When a (1 0 1)-oriented surface of AgAsCu2Se4 in I-42m, No. 121 is calculated with r²SCAN+rVV10, the E_surf is 0.47 J m-2.
When a (2 0 1)-oriented surface of Co3Mn5 in Cmmm, No. 65 is calculated with r2SCAN, the E_surf is 2.20 J m-2.
When a (1 5 1)-oriented surface of GaGeHf in Cmcm, No. 63 is calculated with r2SCAN, the E_surf is 1.31 J m-2.
We ran r²SCAN+rVV10 on a (1 0 0)-oriented surface of ordered NaIn0.5Al0.5Te2 in I-4, No. 82 and found that its E_surf is 0.44 J m-2.